Calculated properties

| Formula | Symmetry | Functional | Remark | Result |
|---|---|---|---|---|
| cesium magnesium phosphate | Pnma | r²SCAN shifted to the HSE06 gap | - | threshold energy for direct absorption of 1 per micrometer 7.79 eV; calculated absorption threshold measured from the band-gap energy 1.50 eV; threshold energy for direct absorption of 10 per micrometer 8.20 eV; α_direct at λ = 589 nm 0.00 per μm; η_max of an ideal 0.5 μm thick solar cell (direct transitions only) 0.0 % |
| CsPo2Sc | P63/mmc | r²SCAN+rVV10 | - | splitting of the top two valence bands 0.00 eV |
| GeLaNiSi | Cmcm | r2SCAN | - | interband part of Im ε(ω) at a photon energy of 3 eV 13; interband part of Im ε(ω) at a photon energy of 5 eV 10 |
| La2MnO5 | P21/c | r²SCAN+U | - | compression modulus 135 GPa |
| SbSe4Sn | P2/m | r²SCAN+rVV10 | - | principal EFG component V_zz at the Sn site 0.93 ×10²¹ V/m²; asymmetry parameter η of the Sn EFG tensor 0.06; principal EFG component V_zz at the Sb site 1.61 ×10²¹ V/m²; asymmetry parameter η of the Sb EFG tensor 0.68; magnitude of C_Q(Sb) 21.1 MHz; frequency of the uppermost Sb NQR line 5.89 MHz |
| Co2Na4O5Rb2 | P42/mnm | r²SCAN+U | - | first-neighbor distance r(Co–O) 1.81 Å; first-neighbor distance r(Na–O) 2.26 Å; first-neighbor distance r(Rb–O) 2.77 Å |
| TaCoNi4 | F-43m | r2SCAN | - | L* 80; CIELAB red-green coordinate a* 2; b* (CIELAB color) 4; chroma (C*_ab) 5 |
| CuIrZn2 | P4/mmm | r2SCAN | metallic, and in good metals electrons carry most of the heat | Pugh's ratio B/G 2.47; longitudinal wave speed c_L 4.79 km/s; S-wave velocity V_S 2.46 km/s; average sound velocity 2.75 km/s; Θ_D 348 K; theoretical minimum κ_L 0.98 W/mK |